Simulation summary

At the vdW-DF-cx level, Pb6S2Te3Se (Cm, #8) (remark: doubtful: it includes the strain energy of another functional's geometry) shows a ΔH_mix relative to Pb3STe2 (P-3m1) and Pb3SSe2 (P-3m1) of 5.119 meV atom⁻¹.